Calculated properties

crystal; system; method; Si-Sb Wiberg bond order (bond to the leaving group); intrinsic atomic orbital charge on the central Si [e]; intrinsic atomic orbital charge on the leaving Sb [e]; Si-F Wiberg bond order (new bond)
intermediate in the aqueous cleavage of the Si-Sb bond of SiH2(OH)-SbH2 (a cluster model of antimony-doped silicon) by HF with H3O⁺; "3 further explicit waters, etchant at 1 mol/L, its parts already together, associative path; at this point: adduct"; ωB97M-V/SMD//B3LYP-D4; 0.94; 0.94; 0.12; 0.33